Q: What does HSE06 give for K4H2ClBr in P2/m (+3% biaxial strain in the (001) plane)?
A: The computed direct gap E<sub>g</sub>,dir is 4.639 eV, the E<sub>strained</sub> − E<sub>unstrained</sub> is 4.032 meV/atom and the mean in-plane stress σ<sub>∥</sub> (positive = tensile) is 0.715 GPa.

Task: estimate the PBEsol+SOC result for CaCuTeF in P4/nmm, No. 129.
Answer: computed direct gap E<sub>g</sub>,dir 1.592 eV

Experimentally, unstrained GeO2 (rutile, P42/mnm) has a band gap of 4.68 eV.
Q: What does HSE06 give for germanium(IV) oxide in Pbca, No. 61 (in the TiO<sub>2</sub> lattice)?
A: The computed direct gap E<sub>g</sub>,dir is 2.832 eV.

Q: What does rev-vdW-DF2 give for Pb<sub>4</sub>CdSTe<sub>4</sub> in R3m, No. 160?
A: The computed direct gap E<sub>g</sub>,dir is 0.588 eV.

Task: estimate the HSE06 result for Cd<sub>4</sub>ZnSSe<sub>4</sub> in R3m, No. 160.
Answer: computed direct gap E<sub>g</sub>,dir 1.598 eV

Task: estimate the HSE06 result for Na2LiInBr2Cl4 in P1.
Answer: computed direct gap E<sub>g</sub>,dir 4.663 eV

Task: estimate the HSE06 result for lithium niobate-type zinc metagermanate (+2% uniaxial deformation along [11-20]).
Answer: computed direct gap E<sub>g</sub>,dir 3.562 eV

Task: estimate the HSE06 result for Fe<sub>2</sub>Al<sub>3</sub>Ga in C2, No. 5 ((001) plane strained biaxially by -0.5%).
Answer: computed direct gap E<sub>g</sub>,dir 1.144 eV, E<sub>strained</sub> − E<sub>unstrained</sub> 0.675 meV/atom and mean in-plane stress σ<sub>∥</sub> (positive = tensile) -1.756 GPa

Q: What does OFR2 give for NaLuS2 in R-3m (+1.5% biaxial strain in the (0001) plane)?
A: The computed direct gap E<sub>g</sub>,dir is 3.343 eV.

Task: estimate the MN15 result for Cu4Zr2Se3S3 in Cm (-4.5% biaxial strain in the (001) plane).
Answer: computed direct gap E<sub>g</sub>,dir 2.582 eV

Q: What does HSE06 give for In<sub>2</sub>Ga<sub>2</sub>AlAs<sub>5</sub> in I-4m2, No. 119 ((001) plane strained biaxially by +1.6%)?
A: The computed direct gap E<sub>g</sub>,dir is 0.991 eV, the E<sub>strained</sub> − E<sub>unstrained</sub> is 4.023 meV/atom and the mean in-plane stress σ<sub>∥</sub> (positive = tensile) is 1.579 GPa.

Task: estimate the HSEsol result for Sr<sub>3</sub>Ta<sub>2</sub>O<sub>8</sub> in R-3m, No. 166.
Answer: computed direct gap E<sub>g</sub>,dir 5.606 eV